First-principles data

Q: What does hybrid DFT (HSE06) give for RhV4 (space group I4/m, no. 87) (in the Ta4Rh lattice)?
A: The density of states within about 0.2 eV of the Fermi level is 0.687 states/eV per atom.

Q: What does hybrid DFT (HSE06) give for TiNbN2 (space group Pmc21, no. 26) (in the NbMoN2 lattice)?
A: The density of states within about 0.2 eV of the Fermi level is 0.473 states/eV per atom.

Task: estimate the hybrid DFT (HSE06) result for W (space group P6/mmm).
Answer: density of states within about 0.2 eV of the Fermi level 1.168 states/eV per atom and mean Fermi velocity 3.232 10⁵ m/s

Q: What does LDA (VWN) give for Al3NiHf2 (space group R-3m, no. 166)?
A: The density of states within about 0.2 eV of the Fermi level is 0.902 states/eV per atom.

Q: What does BLYP give for Fe4Sn3 (space group I4/mmm)?
A: The density of states within about 0.2 eV of the Fermi level is 0.809 states/eV per atom, the spin polarisation near the Fermi level is -37.95 % and the largest spin moment on one atom is 2.430 μB.

Task: estimate the DFT (r2SCAN) result for NbTa2Mo (space group F-43m).
Answer: density of states within about 0.2 eV of the Fermi level 1.056 states/eV per atom, mean Fermi velocity 6.050 10⁵ m/s, Drude plasma energy (mean over directions) 8.359 eV and resistivity times mean free path, ρλ (mean over directions) 5.031 10⁻¹⁶ Ω m²

Task: estimate the WC result for CdZrZn2 (space group P4/mmm) (on the lattice of MgZrZn2).
Answer: density of states within about 0.2 eV of the Fermi level 0.434 states/eV per atom and mean Fermi velocity 6.101 10⁵ m/s

Q: What does DFT (r2SCAN) give for B19 AuTi martensite (+1.5% biaxial strain parallel to (001)) (remark: doubtful: the average over energy may be far from the value at the Fermi level itself, and can even change the other way)?
A: The density of states within about 0.2 eV of the Fermi level is 0.753 states/eV per atom.

Task: estimate the DFT-LDA result for PbSn2Si5 (space group P-42m, no. 111).
Answer: density of states within about 0.2 eV of the Fermi level 0.024 states/eV per atom

Task: estimate the DFT (r2SCAN) result for WTa4 (space group R-3m, no. 166) (-4.5% strain along the [11-20] axis, no transverse cell relaxation).
Answer: density of states within about 0.2 eV of the Fermi level 0.972 states/eV per atom, energy relative to the unstrained cell 37.01 meV/atom and uniaxial stress, positive in tension -15.72 GPa

Task: estimate the r2SCAN+rVV10 result for ordered Hf0.5Zr0.5SeTe (space group P-3m1, no. 164) (-0.5% biaxial strain parallel to (0001)).
Answer: density of states within about 0.2 eV of the Fermi level 0.209 states/eV per atom

Q: What does rev-vdW-DF2 give for Zr4RuPd (space group P4/mmm)?
A: The density of states within about 0.2 eV of the Fermi level is 0.842 states/eV per atom.